First-principles data

1. CaCs2ClI3(010) surface (space group No. 71), t_film = 6.0 Å: vdW-DF-C09 electron affinity 1.02 eV